When the (001) surface plane of Ba2Mg2Ga in #15 (11.2 Å slab) is calculated with SevenNet-0 (machine-learned potential), the E_surf is 0.31 J/m^2. When the (10-11) surface of PtAg in P-3m1 (9.3 Å film) is calculated with N12 (remark: doubtful: it includes the strain energy of another functional's geometry), the E_surf is 1.51 J/m^2. When the (110) surface plane of MnRh2Ga in #225 (10.6 Å slab) is calculated with DFT-HSE06 (remark: doubtful: it includes the strain energy of another functional's geometry), the E_surf is 1.87 J/m^2. When the (010) surface plane of α-dirubidium telluride (5.5 Å slab) is calculated with optB88-vdW (remark: doubtful: it includes the strain energy of another functional's geometry), the E_surf is 0.26 J/m^2.